With r2SCAN, we obtain for MgAu5In4 in P1 a ρλ product along the least favorable axis of 16.4 ×10⁻¹⁶ Ω m². Calculations on Sr2LaAl2Sb4 in C2/m with r2SCAN+rVV10 yield a ρλ product along the least favorable axis of 119 ×10⁻¹⁶ Ω m². Calculations on La2PtCuAs2O2 in P-4m2 with r2SCAN yield a ρλ product along the least favorable axis of 649 ×10⁻¹⁶ Ω m². Calculations on PdPtTe4 in P2/m with r2SCAN+rVV10 yield a ρλ product along the least favorable axis of 18.9 ×10⁻¹⁶ Ω m². Calculations on BaZnGa2 in R-3m with r2SCAN yield a ρλ product along the least favorable axis of 26.4 ×10⁻¹⁶ Ω m². With r2SCAN, we obtain for Y3Mg3PtGa2 in P-62m a ρλ product along the least favorable axis of 34.2 ×10⁻¹⁶ Ω m². Calculations on Hf4NiIr3 in I4/mmm with r2SCAN yield a ρλ product along the least favorable axis of 12.8 ×10⁻¹⁶ Ω m² and a current spin polarisation P of -14 %. With r2SCAN, we obtain for Y3Co2Si4 in C2/m a ρλ product along the least favorable axis of 53.9 ×10⁻¹⁶ Ω m².